Within ωB97M-V//ωB97X-D3(BJ), gaseous AlH(NMe2)2 (name: bis(dimethylamido)hydridoaluminium) is found to have a N 2p character of the orbital vacated on vertical ionization of 77 %, a H 1s character of the orbital vacated on vertical ionization of 19 % and an RMS radius of the vertically ionized orbital of 2.3 angstrom.